Sr2RhO4 (I4/mmm): calculated and measured properties

### Lattice constant c
| source | value | notes |
|---|---|---|
| GGA-PBEsol | 12.56 Å | calculated |
| GGA-PBE | 12.75 Å | calculated |
| experiment | 12.9 Å | K2MgF4 type |

### Lattice constant a
| source | value | notes |
|---|---|---|
| GGA-PBE | 3.926 Å | calculated |
| GGA-PBEsol | 3.87 Å | calculated |
| experiment | 3.85 Å | K2NiF4 type, sample not phase-pure, X-ray diffraction |